Q: What does r2SCAN+rVV10//rev-vdW-DF2 give for (CH3)2NNH2 coadsorbed with acac on Ru(0001) (acac preadsorbed at 2.5 nm⁻²) (1.59 nm² cell, acac: acetylacetonate) (remark: the same calculation in rev-vdW-DF2 missed its lab check on clean surfaces)?
A: The E_ads (negative if bound) is -1.21 eV.

Q: What does rev-vdW-DF2 give for the reaction HF* + O* → OH* + F* on Pt(111) (remark: this method missed its lab check; the top lies below the separated reactants or products)?
A: The activation energy relative to the separately adsorbed reactants is 0.30 eV.